Computed values

- CuCd15Se16 [Im-3m]: B3LYP total magnetic moment per atom 0.0 Bohr magnetons per atom
- Cs2Pd(IO3)6 [R-3]: DFT (r2SCAN) total magnetic moment per atom 0.0 Bohr magnetons per atom
- Cd2ZnO3 [Imm2]: HSE06+D3 total magnetic moment per atom 0.0 Bohr magnetons per atom
- AlMo4Se8 [F-43m]: DFT (r2SCAN) (remark: the magnetic order is undecided) total magnetic moment per atom 0.1 Bohr magnetons per atom
- CuZr24W7N48 [Cm]: DFT (r2SCAN) total magnetic moment per atom 0.0 Bohr magnetons per atom
- GaZr8Ge7O32 [I-4]: hybrid DFT (HSE06) (remark: the magnetic order is undecided) total magnetic moment per atom 0.0 Bohr magnetons per atom
- alpha-SrSiO3 [C2/c]: r²SCAN+rVV10 total magnetic moment per atom 0.0 Bohr magnetons per atom
- GeSi7 [P-43m]: DFT (r2SCAN) total magnetic moment per atom 0.0 Bohr magnetons per atom